Task: estimate the r2SCAN+SOC result for Ta2NbWC4(110) surface (#99) (6.6 Å thick film).
Answer: density of states within about 0.2 eV of the Fermi energy 0.394 states/eV per atom

Q: What does r2SCAN give for IrCo3Ni (#160)?
A: The density of states within about 0.2 eV of the Fermi energy is 0.829 states/eV per atom, the DOS spin polarization near EF is -56.01 %, the arithmetic mean of the Voigt and Reuss shear moduli is 120.6 GPa, the Hill-averaged Young's modulus is 309.2 GPa, the elastic constant C11 is 464.1 GPa and the elastic constant C12 is 155.8 GPa.

Q: What does optB86b-vdW give for Mn2Pd3Au6(100) surface (#12) (8.6 Å thick film)?
A: The density of states within about 0.2 eV of the Fermi energy is 0.428 states/eV per atom, the DOS spin polarization near EF is -20.67 % and the highest spin magnetic moment among all atomic sites is 4.064 Bohr magnetons.

Q: What does LDA give for UCuSb2(100) surface (#129) (8.6 Å thick film)?
A: The density of states within about 0.2 eV of the Fermi energy is 2.658 states/eV per atom, the DOS spin polarization near EF is 77.22 % and the highest spin magnetic moment among all atomic sites is 2.111 Bohr magnetons.

Task: estimate the vdW-DF2 result for YCuZn(10-10) surface (#189) (18.3 Å thick film).
Answer: density of states within about 0.2 eV of the Fermi energy 0.893 states/eV per atom

Q: What does HSEsol give for the (110) surface of CrPd3Au (C2/c) (8.6 Å film) (remark: not the ground state)?
A: The density of states within about 0.2 eV of the Fermi energy is 0.234 states/eV per atom, the DOS spin polarization near EF is -0.52 % and the highest spin magnetic moment among all atomic sites is 3.779 Bohr magnetons.

Task: estimate the PBEsol result for NbW2Mo4 (#69).
Answer: density of states within about 0.2 eV of the Fermi energy 0.476 states/eV per atom, arithmetic mean of the Voigt and Reuss shear moduli 122.8 GPa, Hill-averaged Young's modulus 320.9 GPa, Poisson's ratio (Hill) 0.307, vL (polycrystal) 5.875 km/s and polycrystalline transverse sound velocity 3.102 km/s

Task: estimate the LDA result for LaC8(10-11) surface (#191) (6.3 Å thick film).
Answer: density of states within about 0.2 eV of the Fermi energy 0.167 states/eV per atom

Task: estimate the HISS result for a slab cut parallel to the (110) plane of CaNbRh2 (around 9 Å in thickness, indices relative to the ordered structure's axes, outermost Ca exchanged for Sr).
Answer: density of states within about 0.2 eV of the Fermi energy 0.510 states/eV per atom

Task: estimate the PBEsol result for Hf2PdNi3Al2(11-20) surface (#156) (6.1 Å thick film).
Answer: density of states within about 0.2 eV of the Fermi energy 0.877 states/eV per atom

Task: estimate the PBEsol result for YAgSi(100) surface (#62) (14.1 Å thick film).
Answer: density of states within about 0.2 eV of the Fermi energy 0.388 states/eV per atom

Q: What does HSE06 give for the (010) surface of ZrTiMo2C4 (C2/m) (6.2 Å film)?
A: The density of states within about 0.2 eV of the Fermi energy is 0.365 states/eV per atom.

Task: estimate the BLYP result for the (010) surface of Ru2PtCuAl2 (Cmmm) (12.6 Å film).
Answer: density of states within about 0.2 eV of the Fermi energy 0.991 states/eV per atom

Task: estimate the r2SCAN result for W2RuNi(100) surface (#139) (7.6 Å thick film).
Answer: density of states within about 0.2 eV of the Fermi energy 0.777 states/eV per atom

Task: estimate the BEEF-vdW result for the (110) surface of Sc3Ni2Ga (P4/mmm) (9.0 Å film).
Answer: density of states within about 0.2 eV of the Fermi energy 0.735 states/eV per atom

Task: estimate the r2SCAN result for MgScCu2(10-10) surface (#194) (7.6 Å thick film).
Answer: density of states within about 0.2 eV of the Fermi energy 0.665 states/eV per atom

Q: What does HSEsol give for EuHgPb(10-10) surface (#186) (12.9 Å thick film) (remark: doubtful)?
A: The density of states within about 0.2 eV of the Fermi energy is 0.302 states/eV per atom.

Task: estimate the r2SCAN+SOC result for MnPdNiGa (#119).
Answer: density of states within about 0.2 eV of the Fermi energy 0.394 states/eV per atom, highest spin magnetic moment among all atomic sites 3.881 Bohr magnetons and magnitude of the largest atomic orbital magnetic moment 0.035 Bohr magnetons

Task: estimate the r2SCAN-L result for CaSc4Ga5(110) surface (#123) (4.8 Å thick film).
Answer: density of states within about 0.2 eV of the Fermi energy 0.662 states/eV per atom

Task: estimate the HISS result for the (100) surface of BaAg2BSe4 (I-42m) (13.6 Å film).
Answer: density of states within about 0.2 eV of the Fermi energy 0.286 states/eV per atom

Task: estimate the PBEsol+SOC result for CrRh3 (#194).
Answer: density of states within about 0.2 eV of the Fermi energy 1.078 states/eV per atom, highest spin magnetic moment among all atomic sites 1.209 Bohr magnetons and magnitude of the largest atomic orbital magnetic moment 0.014 Bohr magnetons

Task: estimate the HSE06 result for Ca2AuGa(010) surface (#38) (6.1 Å thick film).
Answer: density of states within about 0.2 eV of the Fermi energy 0.661 states/eV per atom

Task: estimate the r2SCAN result for In2Ga2PSb3(11-20) surface (#166) (7.9 Å thick film) (remark: doubtful).
Answer: density of states within about 0.2 eV of the Fermi energy 0.288 states/eV per atom

Q: What does rev-vdW-DF2 give for Pd3Au3Cu2(100) surface (#71) (5.9 Å thick film)?
A: The density of states within about 0.2 eV of the Fermi energy is 0.662 states/eV per atom.

Task: estimate the GAM result for LaIrAs2(11-20) surface (#166) (4.1 Å thick film).
Answer: density of states within about 0.2 eV of the Fermi energy 0.962 states/eV per atom

Q: What does LDA give for MoCoP(100) surface (#62) (8.6 Å thick film)?
A: The density of states within about 0.2 eV of the Fermi energy is 0.896 states/eV per atom.

Q: What does r2SCAN give for RuPdAs(110) surface (#216) (6.1 Å thick film)?
A: The density of states within about 0.2 eV of the Fermi energy is 0.776 states/eV per atom.

Q: What does PBEsol give for CaLa4Zn5 (#123)?
A: The density of states within about 0.2 eV of the Fermi energy is 0.877 states/eV per atom, the arithmetic mean of the Voigt and Reuss shear moduli is 26.41 GPa, the Hill-averaged Young's modulus is 66.81 GPa, the elastic constant C11 is 67.17 GPa, the elastic constant C12 is 38.95 GPa and the elastic constant C13 is 35.29 GPa.

Task: estimate the r2SCAN result for Ag4Al3 (#139) (remark: doubtful).
Answer: density of states within about 0.2 eV of the Fermi energy 0.246 states/eV per atom

Task: estimate the r2SCAN result for GeSbTe3 (#11) (remark: doubtful).
Answer: density of states within about 0.2 eV of the Fermi energy 0.530 states/eV per atom

Task: estimate the PBEsol result for Ba2Pt2Al (R-3m).
Answer: density of states within about 0.2 eV of the Fermi energy 0.703 states/eV per atom, elastic constant C11 71.34 GPa, elastic constant C12 30.69 GPa, elastic constant C13 2.69 GPa, elastic constant C33 23.16 GPa and elastic constant C44 -3.75 GPa

Task: estimate the r2SCAN result for LaY4Se5(11-20) surface (#166) (8.1 Å thick film).
Answer: density of states within about 0.2 eV of the Fermi energy 0.593 states/eV per atom